| crystal | symmetry | theory | result |
|---|---|---|---|
| SrCa$_{2}$Pd | Pnma | r²SCAN | mean Bader charge (Sr) 1.06 e; mean Bader charge (Ca) 0.89 e; mean Bader charge (Pd) -2.84 e |
| Mg$_{2}$Ni$_{2}$H$_{5}$ | P4/mmm | r²SCAN | mean Bader charge (Mg) 1.68 e; mean Bader charge (Ni) -0.28 e; mean Bader charge (H) -0.56 e |
| argyrodite Cu$_{8}$SiS$_{6}$ | - | r²SCAN | mean Bader charge (Cu) 0.46 e; mean Bader charge (Si) 2.71 e; mean Bader charge (S) -1.07 e |
| ScMgIn$_{6}$ | P4/mmm | r²SCAN | mean Bader charge (Sc) 1.39 e; mean Bader charge (Mg) 1.49 e; mean Bader charge (In) -0.48 e |